Pd5CuAs in P4/mmm
functional: DFT (r2SCAN)
imaginary dielectric function ε_2 (interband only) at 0.5 eV: 42
imaginary dielectric function ε_2 (interband only) at 0.75 eV: 37
imaginary dielectric function ε_2 (interband only) at 1 eV: 40
imaginary dielectric function ε_2 (interband only) at 1.25 eV: 35
imaginary dielectric function ε_2 (interband only) at 1.5 eV: 23
imaginary dielectric function ε_2 (interband only) at 2 eV: 16

Ba2Pd7 in R-3m
functional: DFT (r2SCAN)
imaginary dielectric function ε_2 (interband only) at 0.5 eV: 42
imaginary dielectric function ε_2 (interband only) at 0.75 eV: 32
imaginary dielectric function ε_2 (interband only) at 1 eV: 31
imaginary dielectric function ε_2 (interband only) at 1.25 eV: 25
imaginary dielectric function ε_2 (interband only) at 1.5 eV: 25
imaginary dielectric function ε_2 (interband only) at 2 eV: 18

Ru-Ir-Pd compound RuIrPd2 in R3m, #160
functional: DFT (r2SCAN)
imaginary dielectric function ε_2 (interband only) at 3 eV: 19
imaginary dielectric function ε_2 (interband only) at 5 eV: 5.6

cesium manganese phosphide CsMn2P2 in I4/mmm, #139
functional: DFT (r2SCAN)
imaginary dielectric function ε_2 (interband only) at 3 eV: 5.3
imaginary dielectric function ε_2 (interband only) at 5 eV: 5.2

calcium rhodium silicide CaRhSi in P21/c, #14
functional: DFT (r2SCAN)
imaginary dielectric function ε_2 (interband only) at 0.5 eV: 50
imaginary dielectric function ε_2 (interband only) at 0.75 eV: 40
imaginary dielectric function ε_2 (interband only) at 1 eV: 36
imaginary dielectric function ε_2 (interband only) at 1.25 eV: 23
imaginary dielectric function ε_2 (interband only) at 1.5 eV: 18
imaginary dielectric function ε_2 (interband only) at 2 eV: 15

Sc2PdAl in P4/mmm
functional: DFT (r2SCAN)
imaginary dielectric function ε_2 (interband only) at 0.5 eV: 70
imaginary dielectric function ε_2 (interband only) at 0.75 eV: 31
imaginary dielectric function ε_2 (interband only) at 1 eV: 22
imaginary dielectric function ε_2 (interband only) at 1.25 eV: 21
imaginary dielectric function ε_2 (interband only) at 1.5 eV: 19
imaginary dielectric function ε_2 (interband only) at 2 eV: 14

vanadium silicide V6Si5 in Ibam, #72
functional: DFT (r2SCAN)
imaginary dielectric function ε_2 (interband only) at 3 eV: 13
imaginary dielectric function ε_2 (interband only) at 5 eV: 9.1

LuNiPb in P-62m
functional: DFT (r2SCAN)
imaginary dielectric function ε_2 (interband only) at 0.5 eV: 13
imaginary dielectric function ε_2 (interband only) at 0.75 eV: 10
imaginary dielectric function ε_2 (interband only) at 1 eV: 45
imaginary dielectric function ε_2 (interband only) at 1.25 eV: 29
imaginary dielectric function ε_2 (interband only) at 1.5 eV: 28
imaginary dielectric function ε_2 (interband only) at 2 eV: 20

Ni-Cu-Al compound Ni6CuAl in P4/mmm, #123
functional: DFT (r2SCAN)
imaginary dielectric function ε_2 (interband only) at 3 eV: 9.6
imaginary dielectric function ε_2 (interband only) at 5 eV: 6.9

NbNi4Ag in F-43m
functional: DFT (r2SCAN)
imaginary dielectric function ε_2 (interband only) at 3 eV: 20
imaginary dielectric function ε_2 (interband only) at 5 eV: 6.7

Hf2ZrZn in P4/mmm
functional: DFT (r2SCAN)
imaginary dielectric function ε_2 (interband only) at 0.5 eV: 38
imaginary dielectric function ε_2 (interband only) at 0.75 eV: 43
imaginary dielectric function ε_2 (interband only) at 1 eV: 36
imaginary dielectric function ε_2 (interband only) at 1.25 eV: 26
imaginary dielectric function ε_2 (interband only) at 1.5 eV: 26
imaginary dielectric function ε_2 (interband only) at 2 eV: 23

Y-Ag-Ga compound Y3Ag4Ga2 in C2/m, #12
functional: DFT (r2SCAN)
imaginary dielectric function ε_2 (interband only) at 3 eV: 6.4
imaginary dielectric function ε_2 (interband only) at 5 eV: 6.9

Y2Pd3Zn in P63/mmc
functional: DFT (r2SCAN)
imaginary dielectric function ε_2 (interband only) at 0.5 eV: 46
imaginary dielectric function ε_2 (interband only) at 0.75 eV: 40
imaginary dielectric function ε_2 (interband only) at 1 eV: 38
imaginary dielectric function ε_2 (interband only) at 1.25 eV: 26
imaginary dielectric function ε_2 (interband only) at 1.5 eV: 25
imaginary dielectric function ε_2 (interband only) at 2 eV: 19

Ca-Mg-Pt-In compound Ca2Mg3Pt2In in Cm, #8
functional: DFT (r2SCAN)
imaginary dielectric function ε_2 (interband only) at 3 eV: 8.8
imaginary dielectric function ε_2 (interband only) at 5 eV: 3.5

U-Ru-Sn compound U2Ru2Sn in P4/mbm, #127
functional: DFT (r2SCAN)
imaginary dielectric function ε_2 (interband only) at 3 eV: 21
imaginary dielectric function ε_2 (interband only) at 5 eV: 13

ordered Hf0.75Zr0.25 in Imm2, #44
functional: DFT (r2SCAN)
imaginary dielectric function ε_2 (interband only) at 0.5 eV: 15
imaginary dielectric function ε_2 (interband only) at 0.75 eV: 37
imaginary dielectric function ε_2 (interband only) at 1 eV: 45
imaginary dielectric function ε_2 (interband only) at 1.25 eV: 30
imaginary dielectric function ε_2 (interband only) at 1.5 eV: 26
imaginary dielectric function ε_2 (interband only) at 2 eV: 30

Mo-Ga compound MoGa in P4/nmm, #129
functional: DFT (r2SCAN)
imaginary dielectric function ε_2 (interband only) at 0.5 eV: 17
imaginary dielectric function ε_2 (interband only) at 0.75 eV: 17
imaginary dielectric function ε_2 (interband only) at 1 eV: 13
imaginary dielectric function ε_2 (interband only) at 1.25 eV: 12
imaginary dielectric function ε_2 (interband only) at 1.5 eV: 18
imaginary dielectric function ε_2 (interband only) at 2 eV: 22

Ti5P3O in P63/mcm, #193
functional: DFT (r2SCAN)
imaginary dielectric function ε_2 (interband only) at 0.5 eV: 71
imaginary dielectric function ε_2 (interband only) at 0.75 eV: 53
imaginary dielectric function ε_2 (interband only) at 1 eV: 49
imaginary dielectric function ε_2 (interband only) at 1.25 eV: 42
imaginary dielectric function ε_2 (interband only) at 1.5 eV: 34
imaginary dielectric function ε_2 (interband only) at 2 eV: 18

strontium nickel antimonide SrNi4Sb2 in R-3m, #166
functional: DFT (r2SCAN)
imaginary dielectric function ε_2 (interband only) at 0.5 eV: 41
imaginary dielectric function ε_2 (interband only) at 0.75 eV: 34
imaginary dielectric function ε_2 (interband only) at 1 eV: 35
imaginary dielectric function ε_2 (interband only) at 1.25 eV: 22
imaginary dielectric function ε_2 (interband only) at 1.5 eV: 19
imaginary dielectric function ε_2 (interband only) at 2 eV: 11

Ca4Rh in Pm-3m
functional: DFT (r2SCAN)
imaginary dielectric function ε_2 (interband only) at 3 eV: 5.6
imaginary dielectric function ε_2 (interband only) at 5 eV: 2.1

Ba2Zn4InSi3 in P-4m2
functional: DFT (r2SCAN)
imaginary dielectric function ε_2 (interband only) at 3 eV: 20
imaginary dielectric function ε_2 (interband only) at 5 eV: 6.4

PtAsP in P21/c, #14
functional: DFT (r2SCAN)
imaginary dielectric function ε_2 (interband only) at 0.5 eV: 1.3
imaginary dielectric function ε_2 (interband only) at 0.75 eV: 0.70
imaginary dielectric function ε_2 (interband only) at 1 eV: 1.6
imaginary dielectric function ε_2 (interband only) at 1.25 eV: 2.2
imaginary dielectric function ε_2 (interband only) at 1.5 eV: 5.9
imaginary dielectric function ε_2 (interband only) at 2 eV: 20

scandium iridium germanide ScIrGe in Pnma, #62
functional: DFT (r2SCAN)
imaginary dielectric function ε_2 (interband only) at 0.5 eV: 12
imaginary dielectric function ε_2 (interband only) at 0.75 eV: 22
imaginary dielectric function ε_2 (interband only) at 1 eV: 22
imaginary dielectric function ε_2 (interband only) at 1.25 eV: 20
imaginary dielectric function ε_2 (interband only) at 1.5 eV: 19
imaginary dielectric function ε_2 (interband only) at 2 eV: 18

Fe6Ge2P in P-62m, #189
functional: DFT (r2SCAN)
imaginary dielectric function ε_2 (interband only) at 3 eV: 12
imaginary dielectric function ε_2 (interband only) at 5 eV: 9.3